Simulation summary

MgCdSn2P4 (I-4) | r²SCAN and r²SCAN+rVV10 | highest polar longitudinal frequency: 377 cm-1